| crystal | space group | theory | remark | result |
|---|---|---|---|---|
| monoclinic rubidium copper chloride (Rb3Cu2Cl9) | C2/c, no. 15 | HSE06 | the magnetic order is undecided | largest atomic moment 0.85 μB; magnetisation 0.00 T |
| monoclinic RuIrTeO6 | P2_1, no. 4 | r2SCAN+rVV10 | - | largest atomic moment 0.85 μB; magnetisation 0.00 T; size of the spin polarisation at Fermi level 0.00 % |
| orthorhombic gadolinium zirconium oxide (GdZrO4) | Pbam, no. 55 | r2SCAN | - | largest atomic moment 6.87 μB; magnetisation 0.00 T; lead of parallel spins over the best other order -2 meV per magnetic atom |
| scheelite-type RbOsO4 | - | r2SCAN | - | largest atomic moment 0.30 μB; magnetisation 0.00 T; lead of parallel spins over the best other order -8 meV per magnetic atom |
| orthorhombic barium cobalt niobium nitride (BaCo2NbN3) | Pmc2_1, no. 26 | r2SCAN | the magnetic order is undecided | largest atomic moment 2.10 μB; magnetisation 0.36 T; size of the spin polarisation at Fermi level 0.00 %; lead of parallel spins over the best other order -17 meV per magnetic atom |
| cubic chromium manganese carbide (Cr3Mn3C) | Fd-3m, no. 227 | r2SCAN | - | largest atomic moment 3.16 μB; magnetisation 0.15 T; size of the spin polarisation at Fermi level 6 % |
| monoclinic vanadium copper phosphide (VCu3P2) | Cm, no. 8 | r2SCAN+rVV10 | the magnetic order is undecided | largest atomic moment 0.79 μB; magnetisation 0.01 T; size of the spin polarisation at Fermi level 3 % |
| orthorhombic manganese gallium oxide (MnGaO3) | Pnma, no. 62 | r2SCAN | the magnetic order is undecided | largest atomic moment 3.37 μB; magnetisation 0.90 T; lead of parallel spins over the best other order 0.0 meV per magnetic atom |
| monoclinic copper iron indium oxide (CuFeInO4) | P2_1/m, no. 11 | r2SCAN+U | - | largest atomic moment 3.78 μB; magnetisation 0.00 T; lead of parallel spins over the best other order -74 meV per magnetic atom |
| monoclinic tantalum iron arsenide (TaFe2As3) | C2/m, no. 12 | r2SCAN+rVV10 | - | largest atomic moment 2.72 μB; magnetisation 0.63 T; size of the spin polarisation at Fermi level 35 %; lead of parallel spins over the best other order 16 meV per magnetic atom |
| rhombohedral manganese platinum oxide (MnPtO3) | R3c, no. 161 | r2SCAN+U | - | largest atomic moment 4.07 μB; magnetisation 0.00 T; lead of parallel spins over the best other order -30 meV per magnetic atom |
| tetragonal Sr2FeGaAsO3 | P4/nmm, no. 129 | PBEsol | - | largest atomic moment 1.06 μB; magnetisation 0.00 T; size of the spin polarisation at Fermi level 0.00 %; lead of parallel spins over the best other order -24 meV per magnetic atom |
| tetragonal Sr2MgMn2As2O2 | I4/mmm, no. 139 | r2SCAN | - | largest atomic moment 3.90 μB; magnetisation 0.00 T; lead of parallel spins over the best other order -506 meV per magnetic atom |
| BaTi2Bi2 | I4/mmm | r2SCAN | - | largest atomic moment 1.44 μB; magnetisation 0.00 T; size of the spin polarisation at Fermi level 0.00 %; lead of parallel spins over the best other order -29 meV per magnetic atom |
| Ag5(HF2)2F8 | C2/m | r2SCAN | the magnetic order is undecided | largest atomic moment 0.53 μB; magnetisation 0.05 T |
| monoclinic chromium tungsten oxide (CrWO4) | C2/m, no. 12 | HSE06 | - | largest atomic moment 2.42 μB; magnetisation 0.00 T; lead of parallel spins over the best other order -26 meV per magnetic atom |
| triclinic nickel niobium fluoride (NiNbF8) | P-1, no. 2 | r2SCAN+U+rVV10 | the magnetic order is undecided | largest atomic moment 1.68 μB; magnetisation 0.09 T; lead of parallel spins over the best other order 0.0 meV per magnetic atom |
| monoclinic nickel palladium hydride (Ni4Pd4H) | C2/m, no. 12 | r2SCAN | - | largest atomic moment 1.08 μB; magnetisation 0.48 T; size of the spin polarisation at Fermi level 68 %; lead of parallel spins over the best other order 10.7 meV per magnetic atom |
| BaMn4F12 | P4/mmm | r2SCAN | - | largest atomic moment 3.79 μB; magnetisation 0.81 T; size of the spin polarisation at Fermi level 100 %; lead of parallel spins over the best other order 22 meV per magnetic atom |
| CdFe2Te4 | I-4 | r2SCAN+rVV10 | - | largest atomic moment 3.41 μB; magnetisation 0.00 T; lead of parallel spins over the best other order -384 meV per magnetic atom |
| tetragonal Ni-Pd-Cu compound NiPdCu | I4mm, no. 107 | r2SCAN | the magnetic order is undecided | largest atomic moment 0.80 μB; magnetisation 0.29 T; lead of parallel spins over the best other order 3 meV per magnetic atom |
| tetragonal calcium thulium manganese carbide (CaTm3Mn4C4) | P-4m2, no. 115 | r2SCAN | 4f moments left out | largest atomic moment 2.90 μB; magnetisation 0.00 T; size of the spin polarisation at Fermi level 0.00 %; lead of parallel spins over the best other order -189 meV per magnetic atom |
| orthorhombic scandium magnesium titanium antimonide (ScMg3TiSb4) | Pmn2_1, no. 31 | r2SCAN+rVV10 | - | largest atomic moment 1.07 μB; magnetisation 0.06 T; size of the spin polarisation at Fermi level 72 %; lead of parallel spins over the best other order 9 meV per magnetic atom |
| monoclinic thallium magnesium osmium oxide (TlMg2OsO6) | C2, no. 5 | PBE0 | - | largest atomic moment 1.36 μB; magnetisation 0.00 T; lead of parallel spins over the best other order -53 meV per magnetic atom |